Calculations on Sr4STe2Se in Cmmm, #65 with MACE-MPA-0+D3(BJ) (machine-learned potential) yield a V/N of 32.5 Å3/atom.

Calculations on Cu3Au-type InMg3 with MS2 yield a V/N of 22.1 Å3/atom.

With PET-MAD-S 1.6+D3(BJ) (machine-learned potential), we obtain for Cd4Zn6SeS3Te6 in Cm a V/N of 27.0 Å3/atom.

With DFT (r2SCAN), we obtain for Mn4GaAl in Cmmm a V/N of 11.3 Å3/atom.